First-principles data

PBEsol predicts that anti-site disordering in vanadium trialuminide (Al3V) (I4/mmm, #139) (D022 structure, Bragg-Williams order parameter 0.00 (1 = perfect order, 0 = random), initialized ferromagnetically) (remark: a cell changed shape, which a film might not allow) has a shortest V–V distance of 2.48 angstrom, a smallest separation between any vanadium atom and its nearest aluminum neighbour of 2.56 angstrom and a shortest Al–Al distance of 2.59 angstrom.